First-principles data

TiVMoIr (space group F4̄3m)
functional: rMS-RPBEl
cell volume per atom: 14 A^3/atom

NbNi (space group P4/mmm), at the lattice parameters of VNi
functional: DFT-r2SCAN
net magnetization: 0.0 Bohr magnetons per atom